bare α-Al2O3(0001), surface Al atom (bonded to 3 O, and to F of the adsorbate; 0.3 Å above the adsorbate-free surface's top heavy atom) beside intact adsorbed WF6, coverage 0.73 per nm² | PBEsol ΔSCF on r2SCAN+rVV10 geometries (remark: its lab check passed, but had no case like this; partly dissociated, with a bond stretched by over 18%; its calibration, in a metal, may not carry over; at best metastable, as a reacted form is lower; a bond of the surface opens) | Al 2p3/2 core-electron binding energy (CEBE) from the adsorbate-free substrate's vacuum level on a scale anchored to one measured line 78.69 eV